1. clean m-HfO2(-111), C atom (in C4H9O; bonded to O and 3 C) of reacted tBuOH (split into C4H9O (on Hf) and H (on O)), surface coverage 0.76 nm⁻²: r²SCAN on r²SCAN+rVV10 geometries (remark: other products may be lower) Bader charge of C (ground state) 0.62 e, Bader charge of C (with the core hole, counting its charge) -0.49 e, adsorbate's gain of Bader electrons with the core hole (which overstates the charge transfer) 0.18
2. 4H-SiC (space group P63mc), C on Si's site next to Ga on Si's site, 4H polytype, charge -1, on the Si site with 4 C at 1.89 to 1.90 Å and the Si site with 4 C at 1.88 to 1.89 Å, atom: C with 4 C at 1.63 to 1.69 Å, part of the defect: DFT-r2SCAN Bader charge of C (ground state) 0.09 e
3. beta-Si3N4 (0001) (clean surface), C atom (bonded to 3 H and N; C-N 1.49 Å) of intact adsorbed Hf(NEtMe)4, surface coverage 0.67 nm⁻²: r²SCAN on r²SCAN+rVV10 geometries (remark: the surface is metastable, as it has a lower form; partly dissociated, with a bond stretched by over 18%) Bader charge of C (ground state) 0.26 e, Bader charge of C (with the core hole, counting its charge) -0.82 e, adsorbate's gain of Bader electrons with the core hole (which overstates the charge transfer) 0.16